Calculated properties

Pt₆AuB₃ (space group P1), 197Au Mössbauer spectroscopy; r2SCAN; nuclear quadrupole splitting of Au -1.50 mm/s; Au-site V_zz -12.4 ×10²¹ V/m²; η_Q(Au) 0.95